Calculated properties

- CdO (Fm-3m), (001)-oriented surface, 11.6 Å thick film: revPBE+D3(BJ) electronic DOS in a window of about ±0.2 eV centered on the Fermi energy 0.043 states/eV per atom
- AgAu2Pt3 (C2), Li on the Pt site (Li_Pt) (site 2 of 3), 8.33% Li doping: PBEsol electronic DOS in a window of about ±0.4 eV centered on the Fermi energy 0.737 states/eV per atom
- Al5Cu, (001) film, film thickness ~13 Å, {111}-oriented with respect to the parent cubic axes: RPBE work function φ 3.88 eV
- Al7GaP8 (Pm): HSE06@PBE computed largest energy gap near the Fermi level 2.484 eV, computed occupied-unoccupied gap 2.484 eV